Q: What does DFT-r2SCAN give for CaNbIr in P4/nmm?
A: The interband ε2 (0.5 eV) is 41, the interband ε2 (0.75 eV) is 18, the interband ε2 (1 eV) is 10, the interband ε2 (1.25 eV) is 7.2, the interband ε2 (1.5 eV) is 7.7 and the interband ε2 (2 eV) is 13.

Task: estimate the r2SCAN+rVV10 result for RaCd2Sb2 in P-3m1.
Answer: electrons per atom (filled shells, Cd 4d) 10, band centre from the valence band top (filled shells, Cd 4d) -8.97 eV, electrons per atom (filled shells, Sb 5s) 1.8, band centre from the valence band top (filled shells, Sb 5s) -9.05 eV, electrons per atom (filled shells, Sb 5p) 4.7 and band centre from the valence band top (filled shells, Sb 5p) -2.09 eV

Task: estimate the DFT-r2SCAN result for monoclinic MgPdZnGa2 in No. 11.
Answer: states at the Fermi level per eV per atom of its element (Pd 4d) 0.15, states at the Fermi level per eV per atom of its element (Zn 3d) 0.009, states at the Fermi level per eV per atom of its element (Ga 4s) 0.056 and states at the Fermi level per eV per atom of its element (Ga 4p) 0.30

Task: estimate the r2SCAN+rVV10 shifted to the HSE06 gap result for orthorhombic TaICl3 in No. 71.
Answer: refractive index at 589 nm (along a) 2.61, refractive index at 589 nm (along b) 2.50 and refractive index at 589 nm (along c) 2.26

Task: estimate the r2SCAN+U result for tetragonal Cs3MoF6 in No. 139.
Answer: energy above hull 50 meV/atom and density 4.35 g/cm³

Q: What does DFT-r2SCAN give for VRh4Pt3 in I4/mmm?
A: The unscreened plasma energy of free electrons is 5.21 eV, the least unscreened plasma energy over polarisations is 3.82 eV, the plasmonic quality −ε1/ε2 at 633 nm is 0.71, the sunlight absorbed by an opaque piece is 22 %, the daylight through a 10 nm film is 10 % and the width of hyperbolic range is 0.00 eV.

Q: What does DFT-r2SCAN give for ZrNi2Ir in P4/mmm?
A: The plasma frequency is 4.11 eV, the rms Fermi velocity is 3.63 ×10⁵ m/s, the resistivity times mean free path is 12.7 ×10⁻¹⁶ Ω m², the lowest plasma frequency is 3.87 eV, the highest plasma frequency is 4.54 eV and the resistivity times mean free path along best axis is 9.06 ×10⁻¹⁶ Ω m².

Q: What does DFT-r2SCAN give for trigonal NbFe8Al3 in No. 156?
A: The mean Bader basin volume (Nb) is 14.7 Å³, the mean Bader basin volume (Fe) is 13.7 Å³ and the mean Bader basin volume (Al) is 10.4 Å³.

Q: What does DFT-HSE06 give for Rb2HgSeBr6 in I4/mmm?
A: The calculated least direct gap is 1.87 eV, the calculated band gap with spin-orbit coupling is 1.78 eV and the calculated least direct gap with spin-orbit coupling is 1.89 eV.

Task: estimate the r2SCAN+rVV10 result for trigonal La2SbS in No. 164.
Answer: states at the Fermi level 0.42 per eV per atom

Q: What does DFT-r2SCAN give for tetragonal MgPt5Bi in No. 123?
A: The unscreened plasma energy of free electrons is 4.47 eV, the plasmonic quality −ε1/ε2 at 633 nm is 0.29, the sunlight absorbed by an opaque piece is 33 %, the daylight through a 10 nm film is 15 %, the width of hyperbolic range is 0.00 eV and the mean interband ε2 from 800 to 2500 nm is 53.

Task: estimate the DFT-r2SCAN result for orthorhombic Ag2SF in No. 74.
Answer: states at the Fermi level 0.38 per eV per atom